Calculated properties

c-indium sesquioxide, nitrogen on the oxygen site (N(O)), uncharged, spin magnetic moment 1 μ_B / r2SCAN meta-GGA / N displacement from the ideal lattice site: 0.15 Å
alpha-beryllia, nitrogen on the oxygen site (N(O)), q = -1 / r2SCAN meta-GGA / N displacement from the ideal lattice site: 0.01 Å
monoclinic gallia, nitrogen on the oxygen site (N(O)), three-coordinate oxygen site adjoining two Ga-centered tetrahedra, defect charge +1, nitrogen displaced from the site on relaxation / r2SCAN meta-GGA / N displacement from the ideal lattice site: 0.58 Å